Simulation summary

Formula, Space group, Theory, Result
Nb4Cr5MnFe2, Amm2, r²SCAN, total magnetic moment per atom 0.16 μ_B/atom
Yb8Cl17, C2/c, r²SCAN, magnetisation μ_0M 0.019 T; Fermi-level spin polarization -100 %
Sc3PtAg2, P4/mmm, r²SCAN, optical absorption per unit volume of a small spherical particle in water between 400 and 700 nm 29 μm²/μm³; optical absorption per unit volume of a small spherical particle in water between 700 and 1350 nm 8.6 μm²/μm³
Li3U2PuS6, C2/m, r²SCAN, U 6d orbital occupancy per atom 2.2; U 5f orbital occupancy per atom 3.0; band center ε_5f − E_F of occupied U states -0.85 eV; Pu 6d orbital occupancy per atom 2.0; Pu 5f orbital occupancy per atom 5.4; band center ε_5f − E_F of occupied Pu states -1.01 eV